DFT results

According to HSE06, tavorite vanadium fluorophosphate (remark: without scattering by spins) has a BTE-calculated a-axis lattice thermal conductivity κ<sub>L</sub> at T = 300 K at the HSE06 level of 12.35 W/m-K, a lattice thermal conductivity along the b axis at 300 K from the Boltzmann transport equation with HSE06 of 5.29 W/m-K, a component of the lattice thermal conductivity tensor along c at 300 K (DFT-HSE06, BTE) of 10.65 W/m-K, a directionally averaged lattice thermal conductivity κ<sub>L</sub> of the isotopically pure crystal at 300 K from the HSE06 phonon BTE of 9.02 W/m-K and a maximum directional lattice thermal conductivity κ<sub>lat</sub> at T = 300 K (BTE with HSE06 force constants) of 12.51 W/m-K.
According to PBEsol, from the optical spectrum, Ca7Sb3N2 (I4/mmm) (wavelength: 633, thickness: 10) has a plasma frequency of the Drude term of 2.06 eV.
At the r2SCAN level, a (1 1 1) slab of FeIr<sub>7</sub> intermetallic (Fm-3m) shows a surface formation energy of 2.4 J/m².
At the the Boltzmann equation for a metal (on r2SCAN's electron-phonon coupling, with PBEsol's spin-orbit correction) level, PdSeTe (P-3m1) (spin-orbit: if heavy) shows a resistivity due to phonon scattering at 300 K, calculated with the r2SCAN functional and any correction for spin-orbit interaction of 30.84 uOhm cm, an intrinsic (phonon-limited) resistivity along the easy transport direction at 300 K of 29.28 uOhm cm, a resistivity anisotropy ρ<sub>max</sub>/ρ<sub>min</sub> of 1.18, an electron mean free path λ at 300 K (r2SCAN, with any SOC correction) of 5.7 nm, a r2SCAN Drude scattering time τ of electrons at 300 K, including any SOC correction of 8.2 fs and a ρ(300 K) for 8 nm × 8 nm wire (r2SCAN, SOC-corrected where applicable) of 47.5 uOhm cm.